DFT (PBEsol) gives the (010) surface of AlAsN2O (space group Cc) (5.8 Å film) an ionization potential of 6.17 eV.